Simulation summary

At the r2SCAN, for the best-conducting or the mean polarisation level, Pd2PtCdIn2 [Pmc21] (remark: above a zero of ε1 at 2.49 eV that is too damped to count) shows a ħω_p of the lowest plasmon (most conductive polarisation or polarisation average) of 11.23 eV.
According to r2SCAN, for the best-conducting or the mean polarisation, the rubidium potassium oxide Rb4K2O [I4/mmm] has a ħω_p of the lowest plasmon (most conductive polarisation or polarisation average) of 2.82 eV.
At the r2SCAN, for the best-conducting or the mean polarisation level, L10 MgIn shows a ħω_p of the lowest plasmon (most conductive polarisation or polarisation average) of 11.51 eV.
At the r2SCAN, for the best-conducting or the mean polarisation level, the lutetium magnesium hafnium nitride LuMgHf2N4 [Imma] shows a ħω_p of the lowest plasmon (most conductive polarisation or polarisation average) of 1.90 eV.
According to r2SCAN, for the best-conducting or the mean polarisation, Cu11Zn3GeS15 [P31m] (remark: above a zero of ε1 at 1.21 eV that is too damped to count) has a ħω_p of the lowest plasmon (most conductive polarisation or polarisation average) of 18.98 eV.
According to r2SCAN, for the best-conducting or the mean polarisation, CrB-type niobium monoboride (remark: above a zero of ε1 at 2.38 eV that is too damped to count) has a ħω_p of the lowest plasmon (most conductive polarisation or polarisation average) of 21.96 eV.
At the r2SCAN, for the best-conducting or the mean polarisation level, Ti7Ge2N10 [P-3m1] shows a ħω_p of the lowest plasmon (most conductive polarisation or polarisation average) of 2.12 eV.
According to r2SCAN, for the best-conducting or the mean polarisation, niobium disulphide [R-3m] (wavelength: 633, thickness: 10) (remark: above a zero of ε1 at 2.38 eV that is too damped to count) has a ħω_p of the lowest plasmon (most conductive polarisation or polarisation average) of 21.42 eV.
According to r2SCAN, for the best-conducting or the mean polarisation, Nd3ON2 [Immm] has a ħω_p of the lowest plasmon (most conductive polarisation or polarisation average) of 1.95 eV.
At the r2SCAN, for the best-conducting or the mean polarisation level, ordered Ba0.5Sr0.5VO3 [P63/mmc] shows a ħω_p of the lowest plasmon (most conductive polarisation or polarisation average) of 1.41 eV.
At the r2SCAN+rVV10, for the best-conducting or the mean polarisation level, the gallium tantalum oxide Ga2TaO3 [P-31m] shows a ħω_p of the lowest plasmon (most conductive polarisation or polarisation average) of 4.20 eV.
At the r2SCAN+rVV10, for the best-conducting or the mean polarisation level, In2O2F [Ibca] shows a ħω_p of the lowest plasmon (most conductive polarisation or polarisation average) of 2.29 eV.
According to r2SCAN+rVV10, for the best-conducting or the mean polarisation, the rubidium copper selenide Rb2Cu3Se3 [Cmcm] has a ħω_p of the lowest plasmon (most conductive polarisation or polarisation average) of 1.70 eV.
At the r2SCAN, for the best-conducting or the mean polarisation level, Mg4Hf3Zr9C3N13 [R3m] (remark: above a zero of ε1 at 1.96 eV that is too damped to count) shows a ħω_p of the lowest plasmon (most conductive polarisation or polarisation average) of 14.71 eV.
According to r2SCAN, for the best-conducting or the mean polarisation, CaNd3Te4 [R-3m] has a ħω_p of the lowest plasmon (most conductive polarisation or polarisation average) of 1.94 eV.
According to r2SCAN, for the best-conducting or the mean polarisation, AgAl5 intermetallic [P63/mmc] has a ħω_p of the lowest plasmon (most conductive polarisation or polarisation average) of 15.24 eV.